hydroxylated α-Al2O3(0001), with 15.3 bridging OH per nm², Al atom (in C2H6AlO3; bonded to O and C, and to 3 O of the surface) of the adsorbed product of the step O-AlMe2* + O3 → O-AlMe(OOOMe)* (earlier: AlMe3 monomer binds at O-H and loses Me as CH4), coverage 0.73 per nm²; r²SCAN on r²SCAN+rVV10 geometries (remark: the product may have lower forms); ground-state partial charge on Al from Bader analysis 2.43 e; Al Bader charge (core-hole state, incl. hole charge) 2.73 e; number of electrons gained by the adsorbate on core-hole formation from Bader analysis, which overestimates the charge transfer 0.28